| Formula | Theory | Remark | Result |
|---|---|---|---|
| non-crystalline (In2O3)0.852(WO3)0.148 | r2SCAN+rVV10 | a learned potential made the glass | harmonic heat capacity (500 K) 0.406 J/(g K); harmonic heat capacity (600 K) 0.417 J/(g K) |
| non-crystalline SiO0.819N0.787 | r2SCAN+rVV10 | a learned potential made the glass | harmonic heat capacity (100 K) 0.197 J/(g K); harmonic heat capacity (150 K) 0.348 J/(g K); harmonic heat capacity (200 K) 0.485 J/(g K); harmonic heat capacity (250 K) 0.604 J/(g K); harmonic heat capacity (300 K) 0.705 J/(g K); harmonic heat capacity (400 K) 0.859 J/(g K) |